We ran r2SCAN+U on LiMn(SO₄)(OH) [P2₁/c] and found that its electron effective mass is 0.58 electron masses.